{"formula": "Sc4Pt2AuAg", "sg": "R-3m", "xc": "r²SCAN+SOC", "remark": "doubtful: it includes the strain energy of another functional's geometry", "formation energy per atom [eV atom⁻¹]": -0.97}
{"formula": "TiRu2Ni2Al3", "sg": "Cm", "xc": "HISS", "average DOS within approximately ±0.4 eV of the Fermi level [states/eV per atom]": 0.290}